First-principles data

We ran PBEsol on tetragonal TiZrW<sub>2</sub>Si<sub>2</sub> (I4mm) and found that its ΔH<sub>f</sub> is -0.53 eV atom⁻¹.

When LaS2 (C2/m) is calculated with HSE06, the lowest zone-center optical phonon frequency (negative if imaginary) is 70.91 cm^-1.

We ran TM on CsK2Cu3As2 (R-3m) and found that its computed E<sub>g</sub> is 0.88 eV.

When tetragonal ZrCoNiSi<sub>2</sub> (I-4m2) (+2% [001] uniaxial strain, lateral dimensions fixed) is calculated with r2SCAN, the electronic density of states near the Fermi level (within about 0.2 eV) is 0.404 states/eV per atom, the spin polarization near the Fermi level is 6.92 %, the max. atomic spin moment m<sub>s</sub> is 0.996 μB, the total energy per atom referenced to zero strain is 5.161 meV atom⁻¹ and the stress along the uniaxial loading direction (positive for tension) is 5.900 GPa.

When monoclinic CaN<sub>2</sub>Cl<sub>2</sub> (C2/m) (+0.8% (001) biaxial strain) is calculated with rVV10, the cell volume per atom is 25.5 Å³/atom.

When cubic HfAuCu<sub>4</sub> (F-43m) (+2% (001) biaxial strain) is calculated with HSE06, the cell volume per atom is 14.3 Å³/atom.

We ran optB88-vdW on δ′-NbN (P63/mmc) and found that its electronic density of states near the Fermi level (within about 0.4 eV) is 0.231 states/eV per atom.

We ran WC on hexagonal Pd<sub>6</sub>Ge<sub>2</sub>Si (P-62m) (remark: doubtful: it includes the strain energy of another functional's geometry) and found that its ΔH<sub>f</sub> is -0.64 eV atom⁻¹.

When cubic Zr<sub>6</sub>AuGa (Pm-3) is calculated with PBEsol, the lowest zone-center optical phonon frequency (negative if imaginary) is 101.1 cm^-1, the λ<sub>ep</sub> is 0.591 and the electron mean free path at 300 K is 5.037 nm.

When monoclinic Ba<sub>4</sub>ZnCuO<sub>6</sub> (C2/m) is calculated with r2SCAN (remark: without LO-TO splitting), the highest Γ-point phonon frequency is 532 cm^-1.

We ran r2SCAN on tetragonal Zr<sub>3</sub>Sc<sub>3</sub>Ru<sub>2</sub>Pd<sub>4</sub> (I4/mmm) ((110) in-plane biaxial strain of +1.6%, no out-of-plane cell relaxation) and found that its lowest zone-center optical phonon frequency (negative if imaginary) is 56.48 cm^-1.

When unstrained MgTe (β, wurtzite, P63mc) is measured, the static permittivity is 6.1. We ran r²SCAN+D3(BJ)-ATM on wurtzite magnesium telluride (P6<sub>3</sub>mc) (shear strain of +4.5% between the [11-20] and [1-100] directions) and found that its static k value is 7.2.

When rhombohedral InGa<sub>4</sub>Al<sub>2</sub>Sb<sub>7</sub> (R3m) is calculated with r2SCAN, the computed E<sub>g</sub>^dir is 0.343 eV.

When orthorhombic ZrNbCN (Pmma) is calculated with PET-OMat-S (machine-learned potential) (remark: without LO-TO splitting), the highest Γ-point phonon frequency is 684 cm^-1.

When orthorhombic WAu<sub>3</sub> (Pmmm) is calculated with EAM (force field) (remark: doubtful: it relaxed to a cell whose proportions differ from the given one's by over 8%), the lowest zone-center optical phonon frequency (negative if imaginary) is 38.67 cm^-1.

When monoclinic BiSbS<sub>2</sub>O<sub>6</sub>F<sub>2</sub> (Pm) is calculated with SevenNet-0 (machine-learned potential), the cell volume per atom is 17.6 Å³/atom.